Simulation summary

ScGaAlN3 [I4mm, No. 107]
functional: PBEsol
remark: without LO-TO splitting
highest optical phonon frequency at Γ: 712 1/cm

Ti4IrZn3 [P4/mmm]
functional: PET-OMat-S (machine-learned potential)
remark: without LO-TO splitting
highest optical phonon frequency at Γ: 298 1/cm

sodium gallium hydride (NaGaH4) [F-43m, No. 216]
functional: MACE-MPA-0 (machine-learned potential)
remark: without LO-TO splitting
highest optical phonon frequency at Γ: 1819 1/cm

ordered In0.5Ga0.5Te [R3m, No. 160]
functional: r²SCAN+D3(BJ)
remark: without LO-TO splitting
highest optical phonon frequency at Γ: 279 1/cm